rev-vdW-DF2//r²SCAN+rVV10 run on TaCl5 adsorbed on hydroxylated wurtzite ZnO(10-10), with 3.0 terminal OH, 3.0 bridging OH and 3.0 H2O per nm², adsorbed without dissociation, 0.75/nm² (remark: not checked against measurements; a bond of the surface opens) finished: adsorption energy (negative if bound) = -2.09 eV
r²SCAN+rVV10//rev-vdW-DF2 run on SiH3Cl adsorbed on a silicon-terminated CoSi2(111) slab precovered with 9.9 chlorine atoms per nm², supercell area of 1.12 nm² (remark: the same calculation in rev-vdW-DF2 missed its lab check on clean surfaces; the surface itself rearranges; the layer has a lower arrangement that the search missed; may include a further rebuilding of the surface) finished: adsorption energy (negative if bound) = -0.26 eV, change in adsorption energy from the clean surface (positive if weaker) = 0.03 eV